Simulation summary

At the r2SCAN level, ScFe₄Ga₄Al₄ (space group I4/mmm) shows a first-neighbor distance r(Fe–Al) of 2.50 Å, a first-neighbor distance r(Fe–Ga) of 2.58 Å and a first-neighbor distance r(Sc–Ga) of 2.84 Å.